DFT results

* rhombohedral SnInAu [No. 166]: SevenNet-l3i5 (machine-learned potential) min. optical phonon freq. at Γ (imag. as negative) 27.50 cm-1
* orthorhombic NiCoGeSi [No. 26]: SevenNet-0 (machine-learned potential) min. optical phonon freq. at Γ (imag. as negative) 108.3 cm-1
* orthorhombic Zr<sub>2</sub>MgO<sub>5</sub> [No. 63]: PBEsol min. optical phonon freq. at Γ (imag. as negative) 82.09 cm-1
* rhombohedral ZrSiC<sub>2</sub> [No. 160]: PET-MAD-S 1.6 (machine-learned potential) min. optical phonon freq. at Γ (imag. as negative) 156.5 cm-1